Calculated properties

Crystal, Space group, Case, Theory, Remark, Result, experiment
YGaN2, R-3m, on the lattice of YInN2, PBEsol, doubtful, average high-frequency dielectric constant 10.29; long-wavelength index of refraction (isotropic average) 3.208, -
LiGaAsCl, I212121, -, PBE, doubtful, average nearest-neighbor distance at the 4-coordinate Li site 2.539 Å, -
TiFe2O5, "Cmcm, #63", biaxially strained by +1.5% in the (100) plane, PBEsol, doubtful, calculated band gap 0.32 eV, unstrained TiFe2O5 (Cmcm): band gap 2.18 eV
Al5Ta, "R-3c, #167", uniaxial [0001] strain of +1.5%, PBEsol, -, unit-cell parameter a 4.991 Å; cell length c 26.84 Å; density 5.435 g cm⁻³; avg. NN distance r_NN 2.754 Å; shortest center-to-vertex distance in the Ta coordination polyhedron 2.774 Å; maximum distance from Ta to its first-shell neighbors 2.883 Å, -
Ge5Sn7, "P3m1, #156", -, HSE06, "doubtful: the k-points may have missed a band edge, or a crossing of bands", calculated band gap 0.38 eV, -
In8P3As5, "Pm, #6", "+2% (001) biaxial strain, out-of-plane dimension fixed", HSE06, -, calculated band gap 0.46 eV, -
ReVSe4, -, "atomically thin sheet, using the VReS4 cell parameters", WC, -, calculated band gap 1.01 eV, -
Al4Te2SeS, P3m1, at 2 GPa, MACE-MPA-0+D3(BJ) (machine-learned potential), without LO-TO splitting, highest-frequency Γ mode without LO–TO splitting 416 cm⁻¹, -
Mg2GeSiO6, R3, +0.5% biaxial strain in the (0001) plane, PBEsol, -, volume 9.4 Å3/atom, -
Pd2GeSi, "P2_1, #4", -, PET-OMAD-S (machine-learned potential), -, volume 14.8 Å3/atom, -
zinc-blende ZnS, "F-43m, #216", uniaxial [110] strain of -0.8%, GW (G0W0 from PBE), -, calculated band gap 3.09 eV, "unstrained ZnS (β, F-43m): band gap 3.6 eV (0 K)"
PdCoGe2, "Pmn2_1, #31", -, PW91, -, volume 15.0 Å3/atom, -
wurtzite BP, -, -, GFN1-xTB (tight binding), -, modulus of rigidity (Hill average) 137.0 GPa; Hill-averaged Young's modulus 321.0 GPa; C11 360.8 GPa; C12 76.54 GPa; C13 43.34 GPa; C33 417.3 GPa, "BP (F-43m): shear modulus 136 GPa, Young's modulus 324 GPa"
InMn3Ti3Sb, "Amm2, #38", biaxially strained by +2.4% in the (001) plane, optB88-vdW, doubtful, mean density of states in a window of roughly ±0.2 eV centred on E_F 0.856 states/eV per atom; electron spin polarization in an energy window around E_F -17.69 %; maximum local spin moment 2.531 μ_B, -
Cd2SSe, "P3m1, #156", "+3% uniaxial deformation along [0001], cell otherwise fixed", PBE, -, energy difference ΔE with respect to the unstrained lattice 5.418 meV/atom; uniaxial stress (tension positive) 2.328 GPa, -
MgCaAsI, "Pmm2, #25", -, PBE, -, m_e* 0.21 m₀, -